Q: What does r²SCAN give for the (001) orthorhombic NbCoAs surface [Pnma] (terminated by Co over As)?
A: The local magnetic moment of the topmost Co atoms is 1.66 μB.

Q: What does r²SCAN give for the (101) tetragonal Rh2CrSn surface [I4/mmm] (terminated by a half-occupied layer of Cr over Rh)?
A: The local magnetic moment of the topmost Cr atoms is 3.68 μB.

Task: estimate the r2SCAN+U result for the (001) triclinic Y2Co(SO4)2(TeO3)2 surface [P-1] (terminated by a half-occupied layer of Co over O).
Answer: local magnetic moment of the topmost Co atoms 2.40 μB

Q: What does r2SCAN+U give for the (110) monoclinic AgNi(CO3)2 surface [C2/c] (terminated by a half-occupied layer of O over a half-occupied layer of O and C)?
A: The local magnetic moment of the topmost Ag atoms is 0.28 μB and the local magnetic moment of the topmost Ni atoms is 1.71 μB.

Task: estimate the r2SCAN+U result for the (01-12) delafossite cuprous ferrite surface [R-3m] (terminated by O over CuFe).
Answer: local magnetic moment of the topmost Fe atoms 3.83 μB

Q: What does r²SCAN give for the (010) monoclinic Ca2PtRhO6 surface [C2/m] (terminated by Ca2PtRhO6 over Ca2PtRhO6)?
A: The local magnetic moment of the topmost Rh atoms is 0.38 μB.

Q: What does r²SCAN give for the (111) orthorhombic Y2CuO4 surface [Cmce] (terminated by a half-occupied layer of O over 2 Y)?
A: The local magnetic moment of the topmost Cu atoms is 0.48 μB.

Q: What does r²SCAN give for the (110) tetragonal Mg2NiIr5B2 surface [P4/mbm] (terminated by a half-occupied layer of Ni over MgIr2)?
A: The local magnetic moment of the topmost Ni atoms is 1.14 μB.

Task: estimate the r²SCAN result for the (101) tetragonal SrCo2As2 surface [I4/mmm] (terminated by As over Co).
Answer: local magnetic moment of the topmost Co atoms 1.55 μB

Task: estimate the r²SCAN result for the (011) orthorhombic VAu2 surface [Immm] (terminated by a half-occupied layer of V over Au).
Answer: local magnetic moment of the topmost V atoms 2.41 μB

Q: What does r2SCAN+U give for the (010) surface of HfVO4 [C2/m] (ending in HfVO4 over HfVO4)?
A: The local magnetic moment of the topmost V atoms is 0.72 μB.

Task: estimate the r2SCAN+U result for the (001) surface of CaZnFe(AsO4)2(O2) [P-1] (ending in half a plane of CaO2 over As).
Answer: local magnetic moment of the topmost O atoms 0.01 μB and local magnetic moment of the topmost Fe atoms 3.91 μB